Calculated properties

Task: estimate the r²SCAN molecular dynamics result for one impact of a neutral 5 eV O atom on a-SiO2 with F (reconstructed) (projectile launched perpendicular to the surface, aimed to miss fluorine 1.4 Å deep by 0.56 Å and silicon 2.3 Å deep by 0.92 Å, 0 K substrate, depths taken from the highest host atom, negative above it) (remark: one trajectory, not a mean; a learned potential made the glass).
Answer: projectile d_NN (t = 72.8 fs) 1.24 Å, projectile d_NN (t = 88.6 fs) 1.76 Å, projectile d_NN (t = 114.9 fs) 1.56 Å, projectile d_NN (t = 139.1 fs) 1.57 Å, projectile d_NN (t = 220.1 fs) 1.33 Å and projectile d_NN (t = 261.8 fs) 1.30 Å

Task: estimate the r²SCAN ΔSCF on r²SCAN+rVV10 geometries result for a C atom (bonded to 3 H and C; one of 4 alike) of intact adsorbed SiH2(NEt2)2 on amorphous InGaZnO4 with 6.9 OH per nm² (coverage 0.43 per nm²) (remark: its lab check passed, but had no case like this; one small patch, and a learned potential made the glass; the surface is metastable, as it has a lower form; at best metastable, as a reacted form is lower; a bond of the surface opens).
Answer: binding energy E_b of the carbon 1s level with respect to the vacuum level of the surface without adsorbates (calibrated to one measured line) 289.46 eV

Task: estimate the ωB97M-V/SMD//B3LYP-D4 result for the second transition state in the aqueous cleavage of the Si-O bond of Si(NH2)2(OH)-OSiH3 (a cluster model of silicon oxynitride) by HF2⁻ with NH4⁺ (3 further explicit waters, etchant at 1 mol/L, its parts already together, associative path; at this point: H transfer).
Answer: WBI(Si–O_leaving) 0.68, intrinsic atomic orbital (IAO) charge on the Si center 1.89 e and IAO atomic charge on the departing O atom -1.02 e

Q: What does transition-state theory on r²SCAN+rVV10 with PBEsol's prefactor give for a single Ag adatom at an A step (with a square microfacet) of Hf(0001) (remark: this method missed its lab check on barriers; the slab's magnetism may be an artefact)?
A: The k_edge per path for hopping along the step foot (T = 25 °C) is 1.1e+07 s⁻¹, the k_edge per path for hopping along the step foot (T = 100 °C) is 1.3e+08 s⁻¹, the k_edge per path for hopping along the step foot (T = 250 °C) is 2.1e+09 s⁻¹ and the k_edge per path for hopping along the step foot (T = 400 °C) is 9.7e+09 s⁻¹.

Q: What does optB88-vdW on rev-vdW-DF2 geometries give for an ordered monolayer of the thiol C7H8S (R-SH → RS* + H*, R = benzyl, H* on a surface anion) on bare monoclinic ZrO2(-111) (remark: this kind of calculation missed its lab check; at one density or more, protons moved, so the layer isn't quite the equation's product)?
A: The energetically most favourable coverage on a per-molecule basis, of 2.25 and 4.51 is 2.25 molecules/nm².

Task: estimate the r2SCAN result for an O atom (bonded to 2 Ga and 1 Zn; 2.37 Å from the defect) at interstitial H (charge -1; as H on metal; nearest metals Ga at 1.6 Å, Zn at 1.8 Å, Ga at 3.1 Å, In at 3.2 Å and Ga at 3.3 Å) in amorphous phase of In-Ga-Zn-O with 1:3:2 cation stoichiometry (remark: not checked against measurements; a learned potential made the glass; usually not the lowest form at this charge; without the cell's charged background, about 0.2 eV higher per unit of positive charge; with the core hole its sign may differ).
Answer: initial-state O 1s binding energy relative to the average for oxygen in the defect-free film -0.36 eV and O 1s binding energy shift in the initial-state approximation, relative to the same atom without the defect -0.21 eV

Q: What does rev-vdW-DF2 give for solid Fe(C9H11O)(C5H5) (C9H11O has SMILES CCCC([O-])=C1C=CC=C1) (molecular crystal, P212121, Z = 4 (primitive cell)) (remark: this method missed its lab check on differences between like compounds; probably too high, as the crystal has no thermal expansion or disorder)?
A: The sublimation entropy ΔS_sub at 298 K and 1 bar is 223 J/(mol K).

Task: estimate the HSE06 result for the V_B–C_B center in hexagonal boron nitride (at the measured lattice, charge -1, spin 1/2, about Cs symmetry, nucleus: N with 2 B at 1.38 to 1.40 Å, 2.52 Å from the atom with the most spin).
Answer: isotropic part of the nitrogen-14 hyperfine tensor 97.4 MHz, nitrogen-14 anisotropic hyperfine parameter (A∥ − a)/2 21.4 MHz, quadrupolar coupling constant C_Q for nitrogen-14 -0.85 MHz, nuclear quadrupole coupling asymmetry η 0.36, net unpaired spin inside the atomic Voronoi polyhedron 0.433 electrons and local s-channel spin population (PAW-sphere projection) 0.038 electrons

Task: estimate the HISS result for an interstitial H atom close to the interface of HfO2/SiO2 with Si0.75Ge0.25(001) pseudomorphically strained to Si (1.4 Å into the amorphous SiO2 from interface 4, the lower (001) face of Si0.75Ge0.25 against SiO2, bonded to 1 Si at charge +1, bonded to 1 Si at charge -1) (remark: one site in one model; its rebonding leaves an atom further out short of a bond; the same calculation in HSE06 missed its lab check).
Answer: effective correlation energy U (negative for negative-U behavior), charge state 0 0.72 eV

Task: estimate the PBEsol on HSE06 geometries result for N on O's site with added H (charge +6; 4.6 Å into the amorphous In2O3 from the interface; nearest its centre are O at 1.5 Å, H at 1.7 Å and N at 1.7 Å) in a stack of HfO2 on In2O3 (both amorphous) (remark: atoms' shifts narrowly missed their lab check; one small model of the interface; includes a wider rearrangement of the stack; an unsure alignment; atoms move off their sites).
Answer: O 1s ΔBE due to the defect (initial state, single atom, r = 1.5 Å from the defect centre) 2.58 eV, O 1s ΔBE due to the defect (initial state, single atom, r = 2.1 Å from the defect centre) 0.97 eV, O 1s ΔBE due to the defect (initial state, single atom, r = 2.2 Å from the defect centre) 0.51 eV, O 1s ΔBE due to the defect (initial state, single atom, r = 2.3 Å from the defect centre) 0.69 eV, In 3d ΔBE due to the defect (initial state, single atom, r = 2.5 Å from the defect centre) 0.69 eV and O 1s ΔBE due to the defect (initial state, single atom, r = 2.5 Å from the defect centre) 2.53 eV

Q: What does r2SCAN give for the Sn_Hf–Ca_Hf center in monoclinic hafnium oxide (net charge -2 e)?
A: The partial charge q from Bader analysis of one O atom 3.1 Å away from the defect center, the higher in signed value of 2 types there is -1.28 e, the atoms-in-molecules (AIM) charge of one hafnium atom 3.1 Å from the defect's center is 2.64 e, the average Bader charge of 2 O atoms 3.2 Å from the defect center is -1.35 e, the atoms-in-molecules (AIM) charge of one oxygen atom 3.6 Å from the defect's center is -1.34 e, the atoms-in-molecules (AIM) charge of one oxygen atom 3.9 Å from the defect's center is -1.35 e and the atoms-in-molecules (AIM) charge of one oxygen atom 4.0 Å from the defect's center is -1.35 e.

Q: What does RPBE on rescaled r²SCAN geometries give for a freestanding [110]-oriented nanowire, 0.64 nm in diameter, of cubic ScAl (space group Pm-3m) (8 atoms per unit cell, composition Al4Sc4, T = 300 K, transport along the wire axis) (remark: not checked against measurements)?
A: The ballistic conductance is 4.38 G₀, the ballistic Landauer conductance per cross-sectional area G/A is 1.03 ×10¹⁵ S/m², the ballistic conductance per unit area normalised by its bulk value is 2.66, the conductivity relative to bulk at the same constant relaxation time is 2.21 and the relative contribution of the majority spin channel to the total ballistic conductance is 43 %.

Q: What does RPBE ΔSCF on r²SCAN+rVV10 geometries give for a C atom (bonded to 3 H and C; one of 3 alike) of intact adsorbed NEt3 on W(110) (clean surface) (adsorbed at an areal density of 0.88/nm²) (remark: its lab check passed, but had no case like this; the hole is probably overscreened in this small cell; a charge-transfer final state, so the main line may lie higher)?
A: The C 1s BE (vs. E_F, one-point calibration to experiment) is 285.66 eV.

Task: estimate the HSE06 on r²SCAN geometries result for Ir_i in amorphous TiO2 (defect charge +1, ensemble average over cells) (remark: not checked against measurements; a learned potential made the glass).
Answer: E_m for migration 10 Å away from the lowest-energy site 2.66 eV

Task: estimate the r2SCAN result for Sb at the Σ5 (001) twist grain boundary in bcc Mo (most stable site, one solute atom per 0.99 nm²).
Answer: solute-to-nearest-Mo distance for the Sb solute 2.61 Å, Sb solute charge from Bader analysis -0.56 e and Voronoi polyhedral volume of the Sb solute atom 17.1 Å³

Task: estimate the LAK on r²SCAN geometries result for an In atom (bonded to 6 O; 3.68 Å from the defect) at an O vacancy holding one H (charge +1; as H on metal; the missing O was bonded to 1 In, 1 Ga and 1 Zn; nearest metals Ga at 1.8 Å, Zn at 2.0 Å, In at 2.2 Å, In at 3.3 Å and In at 3.7 Å) in amorphous phase of In-Ga-Zn-O with 10:1:1 cation stoichiometry (remark: such values missed their lab check, which had only other elements; a learned potential made the glass; the structure isn't a minimum in HSE06).
Answer: ¹¹⁵In quadrupolar coupling constant C_Q 268 MHz

Q: What does r²SCAN on HSE06 geometries give for the Li_Ga–F_O center in β-gallium oxide (charge +1, spin 1, on the Ga site with 4 O at a mean 1.84 Å and the O site with 3 Ga at a mean 1.91 Å, about Cs symmetry, nucleus: Ga with 4 O at 1.83 to 1.86 Å, 3.27 Å from the atom with the most spin)?
A: The net unpaired spin inside the atomic Voronoi polyhedron is -0.004 electrons.

Q: What does B3LYP-D4/C-PCM give for the third transition state in the aqueous cleavage of the Si-Si bond of SiH(OH)-SiH2 in the ring SiH(OH)(SiH2)5 (a cluster model of amorphous silicon) by HF (3 further explicit waters, etchant at 1 mol/L, associative path; at this point: 2 H transfers)?
A: The Si(central)–Si(leaving) bond length is 4.158 Å and the absolute value of the imaginary frequency is 878 cm-1.

Task: estimate the r2SCAN result for an O atom (bonded to 4 In; to 3 In without the defect; 3.81 Å from the defect) at an O vacancy (charge 0; the missing O was bonded to 4 In; nearest metals In at 2.0 Å, In at 2.1 Å, In at 2.5 Å, In at 2.7 Å and Ga at 3.4 Å) in amorphous phase of In-Ga-Zn-O with 4:1:1 cation stoichiometry (remark: such values missed their lab check; a learned potential made the glass).
Answer: C_Q (e²qQ/h) of ¹⁷O 3.12 MHz and asymmetry parameter of the nuclear quadrupole interaction 0.71

Task: estimate the rev-vdW-DF2 result for an isolated Re adatom on a 1T-PtSe2 monolayer (not reacted with the substrate) (remark: the same calculation in r2SCAN+rVV10 missed its lab check; rests on an intact structure that is metastable against reacting with the surface).
Answer: energy required to remove the adatom from the surface to vacuum as a free atom 2.50 eV

Task: estimate the optB88-vdW//rev-vdW-DF2 result for the dissociation of adsorbed Si2Cl6 into adsorbed SiCl2SiCl3 and Cl on the Co-covered, Si-terminated CoSi2(111) surface (5.4 Co nm⁻²) (periodic surface cell of 1.12 square nanometres) (remark: the same calculation in rev-vdW-DF2 missed its lab check on clean surfaces' barriers; the saddle is mainly another motion than the bond's breaking).
Answer: energy barrier for the surface reaction from the adsorbed initial state 0.10 eV and E_a,app (from the gas-phase reactant) -1.13 eV

Task: estimate the DD-r²SCAN result for the W_Hf–Al_Hf center in HZO (space group Pc) (ordered alloy, ground-state structure in each charge state) (remark: not checked against measurements).
Answer: trace of the relaxation volume tensor for q = +1, E_F at the VBM -8.0 Å³, relaxation volume in charge state +1 with the Fermi level at the conduction band minimum -5.9 Å³, biaxial strain coefficient of the formation energy ((001) plane, tensile strain positive) in charge state +1, Fermi energy at the valence-band maximum 111 meV/% and ∂E_form/∂ε for [100] uniaxial loading with free lateral relaxation, tensile strain positive, charge +1, Fermi energy at the VBM -40 meV/%

Task: estimate the DD-r²SCAN result for Mg on In's site next to P on In's site in zinc-blende InP (space group F-43m) (in its lowest form at each charge).
Answer: lowest eigenvalue of the elastic dipole tensor in charge state -1, with the Fermi level at the VBM (positive for lattice expansion) -9.9 eV, elastic dipole tensor, middle principal component, q = -1, E_F at VBM, positive if the defect expands the lattice -9.4 eV and maximum eigenvalue of the elastic dipole tensor P_ij for q = -1 and E_F = E_VBM (positive = expansive) 0.1 eV

Q: What does r²SCAN + one-dimensional multiphonon theory with HSE06 coupling give for As_B in zinc-blende boron arsenide (spin-polarized, total moment 1 μB at charge state +1 and 0 μB at charge state 0) (remark: from an extrapolated curve; other routes probably dominate; such values missed their lab check badly, and real capture can be far faster)?
A: The direct NMP electron capture cross section, 300 K, charge state +1 is 7.7e-21 cm².